First-principles data

## initially bare 4H-SiC(11-20), after adsorbing 1.9 F per nm², reaction F(g) → F(surface), 1.07 nm² cell
r2SCAN+rVV10 results
remark: this method missed its lab check on metals
ΔEr averaged over coverage from 0 to this value: -5.64 eV

## rearranged form of hydroxylated hexagonal La2O3(0001), with OH, after adsorbing 3.3 HCl per nm², reaction HCl(g) → HCl(surface, split or whole), 1.20 nm² cell
r2SCAN+rVV10 results
remark: not checked against measurements; a rebuilt layer, which a real surface needn't reach
mean ΔE_rxn from 1.7 nm⁻² up to this coverage: -2.26 eV